When niobium arsenide (NbAs$_2$) (#139) is calculated with r2SCAN, the density of electronic states g(E) within roughly 0.2 eV on either side of the Fermi level is 0.454 states/eV per atom, the average v$_F$ is 8.368 10⁵ m/s, the shear modulus (VRH average) is 93.71 GPa, the E$_{VRH}$ is 231.2 GPa, the single-crystal elastic constant C11 is 263.0 GPa and the single-crystal elastic constant C12 is 99.88 GPa. We ran LDA (VWN) on WSbF (#187) (remark: doubtful) and found that its density of electronic states g(E) within roughly 0.2 eV on either side of the Fermi level is 1.077 states/eV per atom.